{"formula": "Sc3MoAl8", "sg": "R3m", "xc": "DFT (r2SCAN)", "elastic stiffness C11 [GPa]": 229, "elastic stiffness C12 [GPa]": 49.9, "elastic stiffness C13 [GPa]": 54.6, "elastic stiffness C33 [GPa]": 212, "elastic stiffness C44 [GPa]": 93.3, "elastic stiffness C14 [GPa]": 4.3}
{"formula": "CrO(PO4)", "sg": "P-1", "xc": "r²SCAN+U", "elastic stiffness C24 [GPa]": 6.3, "elastic stiffness C25 [GPa]": 6.3, "elastic stiffness C26 [GPa]": -2.1, "elastic stiffness C34 [GPa]": 4.4, "elastic stiffness C35 [GPa]": 33.2, "elastic stiffness C36 [GPa]": 6.5}
{"formula": "Zr4CuSi4", "sg": "C2/m", "xc": "DFT (r2SCAN)", "elastic stiffness C44 [GPa]": 121, "elastic stiffness C55 [GPa]": 91.7, "elastic stiffness C66 [GPa]": 97.2, "elastic stiffness C15 [GPa]": -1.3, "elastic stiffness C25 [GPa]": -1.4, "elastic stiffness C35 [GPa]": 16.9}
{"formula": "La7C2Bi3", "sg": "Cmmm", "xc": "r²SCAN+rVV10", "remark": "elastically unstable", "elastic stiffness C11 [GPa]": 110, "elastic stiffness C12 [GPa]": 35.4, "elastic stiffness C13 [GPa]": 30.0, "elastic stiffness C22 [GPa]": 75.2, "elastic stiffness C23 [GPa]": 28.4, "elastic stiffness C33 [GPa]": 92.2}
{"formula": "HfSn(BO3)2", "sg": "R-3", "xc": "DFT (r2SCAN)", "elastic stiffness C15 [GPa]": -8.0}
{"formula": "Nb2VFe3", "sg": "R-3m", "xc": "DFT (r2SCAN)", "elastic stiffness C11 [GPa]": 329, "elastic stiffness C12 [GPa]": 136, "elastic stiffness C13 [GPa]": 111, "elastic stiffness C33 [GPa]": 329, "elastic stiffness C44 [GPa]": 60.8, "elastic stiffness C14 [GPa]": 4.1}
{"formula": "SrCaPdSi3", "sg": "Fmmm", "xc": "DFT (r2SCAN)", "elastic stiffness C44 [GPa]": 30.1, "elastic stiffness C55 [GPa]": 55.1, "elastic stiffness C66 [GPa]": 36.5}
{"formula": "Sc5BSe4", "sg": "I4/m", "xc": "DFT (r2SCAN)", "elastic stiffness C11 [GPa]": 159, "elastic stiffness C12 [GPa]": 43.8, "elastic stiffness C13 [GPa]": 34.9, "elastic stiffness C33 [GPa]": 217, "elastic stiffness C44 [GPa]": 51.1, "elastic stiffness C66 [GPa]": 52.5}
{"formula": "La2YMgC", "sg": "P4/mmm", "xc": "DFT (r2SCAN)", "elastic stiffness C11 [GPa]": 95.8, "elastic stiffness C12 [GPa]": 21.5, "elastic stiffness C13 [GPa]": 36.7, "elastic stiffness C33 [GPa]": 113, "elastic stiffness C44 [GPa]": 37.0, "elastic stiffness C66 [GPa]": 30.2}
{"formula": "TlAcS2", "sg": "R-3m", "xc": "r²SCAN+rVV10", "elastic stiffness C11 [GPa]": 80.8, "elastic stiffness C12 [GPa]": 28.7, "elastic stiffness C13 [GPa]": 31.3, "elastic stiffness C33 [GPa]": 52.2, "elastic stiffness C44 [GPa]": 23.9, "elastic stiffness C14 [GPa]": 9.8}
{"formula": "Mn2Pd5Cu", "sg": "I4/mmm", "xc": "DFT (r2SCAN)", "elastic stiffness C11 [GPa]": 251, "elastic stiffness C12 [GPa]": 83.8, "elastic stiffness C13 [GPa]": 145, "elastic stiffness C33 [GPa]": 204, "elastic stiffness C44 [GPa]": 93.6, "elastic stiffness C66 [GPa]": 45.2}
{"formula": "Ni2Au3Zn4", "sg": "C2/m", "xc": "DFT (r2SCAN)", "elastic stiffness C11 [GPa]": 192, "elastic stiffness C12 [GPa]": 145, "elastic stiffness C13 [GPa]": 120, "elastic stiffness C22 [GPa]": 180, "elastic stiffness C23 [GPa]": 131, "elastic stiffness C33 [GPa]": 174}
{"formula": "Ni4AuGa3", "sg": "P4/mmm", "xc": "DFT (r2SCAN)", "elastic stiffness C11 [GPa]": 259, "elastic stiffness C12 [GPa]": 113, "elastic stiffness C13 [GPa]": 166, "elastic stiffness C33 [GPa]": 200, "elastic stiffness C44 [GPa]": 83.2, "elastic stiffness C66 [GPa]": 17.8}
{"formula": "La8CoRh2", "sg": "C2/m", "xc": "DFT (r2SCAN)", "elastic stiffness C11 [GPa]": 38.2, "elastic stiffness C12 [GPa]": 17.9, "elastic stiffness C13 [GPa]": 19.2, "elastic stiffness C22 [GPa]": 69.4, "elastic stiffness C23 [GPa]": 20.3, "elastic stiffness C33 [GPa]": 30.4}
{"formula": "Sr2Pd2Zn3", "sg": "C2/m", "xc": "DFT (r2SCAN)", "elastic stiffness C11 [GPa]": 80.4, "elastic stiffness C12 [GPa]": 34.9, "elastic stiffness C13 [GPa]": 35.5, "elastic stiffness C22 [GPa]": 105, "elastic stiffness C23 [GPa]": 66.0, "elastic stiffness C33 [GPa]": 79.8}
{"formula": "Rb2Mo2O7", "sg": "Ama2", "xc": "DFT (r2SCAN)", "elastic stiffness C44 [GPa]": 11.8, "elastic stiffness C55 [GPa]": 14.7, "elastic stiffness C66 [GPa]": 14.0}
{"formula": "V6GeP", "sg": "Pm-3", "xc": "DFT (r2SCAN)", "elastic stiffness C11 [GPa]": 368, "elastic stiffness C12 [GPa]": 132, "elastic stiffness C44 [GPa]": 102}
{"formula": "CaIn2F8", "sg": "C2/m", "xc": "DFT (r2SCAN)", "remark": "elastically unstable", "elastic stiffness C46 [GPa]": -15.4}
{"formula": "C11H18N4S3", "sg": "P2_1", "xc": "r²SCAN+rVV10", "elastic stiffness C11 [GPa]": 15.2, "elastic stiffness C12 [GPa]": 7.6, "elastic stiffness C13 [GPa]": 9.7, "elastic stiffness C22 [GPa]": 15.0, "elastic stiffness C23 [GPa]": 8.7, "elastic stiffness C33 [GPa]": 16.1}
{"formula": "Sc6SiTe2", "sg": "Pnma", "xc": "DFT (r2SCAN)", "elastic stiffness C11 [GPa]": 129, "elastic stiffness C12 [GPa]": 54.0, "elastic stiffness C13 [GPa]": 37.7, "elastic stiffness C22 [GPa]": 118, "elastic stiffness C23 [GPa]": 46.5, "elastic stiffness C33 [GPa]": 149}
{"formula": "ScPd6Cu5", "sg": "Cmmm", "xc": "DFT (r2SCAN)", "elastic stiffness C44 [GPa]": 94.9, "elastic stiffness C55 [GPa]": 92.4, "elastic stiffness C66 [GPa]": 19.7}
{"formula": "Li2In2SiS6", "sg": "Cc", "xc": "DFT (r2SCAN)", "elastic stiffness C46 [GPa]": -1.3}
{"formula": "GdVO3", "sg": "Pnma", "xc": "r²SCAN+U", "elastic stiffness C11 [GPa]": 295, "elastic stiffness C12 [GPa]": 133, "elastic stiffness C13 [GPa]": 158, "elastic stiffness C22 [GPa]": 333, "elastic stiffness C23 [GPa]": 125, "elastic stiffness C33 [GPa]": 288}
{"formula": "Ti4Nb4Mo3", "sg": "C2/m", "xc": "DFT (r2SCAN)", "elastic stiffness C11 [GPa]": 216, "elastic stiffness C12 [GPa]": 157, "elastic stiffness C13 [GPa]": 136, "elastic stiffness C22 [GPa]": 221, "elastic stiffness C23 [GPa]": 137, "elastic stiffness C33 [GPa]": 206}